Calculated properties

r2SCAN on HSE06 geometries gives Si on Hf's site next to a vacancy of O in HfO2 in Pca21 (charge -3, spin 1/2, on the O site with 3 Hf at a mean 2.10 Å, about C1 symmetry, nucleus: Hf with 7 O at 2.06 to 2.26 Å, 5.48 Å from the atom with the most spin) (remark: hardly checked against measurements for such a metal; the electron may be partly the host's own; the orbital term is left out, and may be large; the isotropic part lacks core polarization) an isotropic ¹⁷⁷Hf hyperfine coupling a of 19.9 MHz and an axial ¹⁷⁷Hf hyperfine coupling b (A∥ = a + 2b) of 0.64 MHz.
r2SCAN on HSE06 geometries predicts that the Ti-H pair (Ti_Hf–Hᵢ) in ordered Hf₀.₅Zr₀.₅O₂ in Pc, No. 7 (polar orthorhombic phase, Hf and Zr in alternate (001) planes, charge -2, spin 1/2, about C1 symmetry, nucleus: Hf with 1 H at 1.98 Å and 7 O at 2.06 to 2.49 Å, 3.61 Å from the atom with the most spin) (remark: hardly checked against measurements for such a metal; the isotropic part lacks core polarization) has an isotropic ¹⁷⁷Hf hyperfine coupling a of 0.40 MHz and an axial ¹⁷⁷Hf hyperfine coupling b (A∥ = a + 2b) of 0.09 MHz.